rev-vdW-DF2 run on (100)-oriented germanium (2x1 reconstruction, each dimer atom passivated by one hydrogen atom), ordered monolayer of the alkene C13H27N (Ge-H* + R-CH=CH2 → Ge-CH2CH2R*, R = 11-aminoundecyl), 3.13 × 10¹⁴ molecules/cm², 1 per cell (remark: this kind of calculation missed its lab check; such changes were mostly too negative) finished: work function shift ΔΦ on coating (vacuum-level step, excluding band bending) = -1.31 eV
BEEF-vdW on rev-vdW-DF2 geometries run on clean platinum (111) surface, ordered monolayer of the sulfonic acid C8H18O3S (R-SO3H → RSO3* + ½ H2, R = octyl), 3.75 × 10¹⁴ molecules/cm², 1 per cell (remark: this kind of calculation missed its lab check; such changes were mostly too negative) finished: WF shift vs. uncoated substrate = -0.07 eV